Computed values

| formula | space group | functional | mean electron mass within the layers in r2SCAN [mₑ] |
|---|---|---|---|
| PbGe3S4 | Pm | r2SCAN | 1.06 |
| In2AlAsSe3 | P3m1 | derived from a calculation of effective masses (r2SCAN on HSE06+D3's structure, without spin-orbit coupling) | 0.14 |
| Zn2SeBr2 | I-4m2 | derived from a calculation of effective masses (r2SCAN on HSE06+D3's structure, without spin-orbit coupling) | 0.24 |
| Cu7Ga11S20 | P222 | derived from a calculation of effective masses (r2SCAN on HSE06+D3's structure, without spin-orbit coupling) | 0.25 |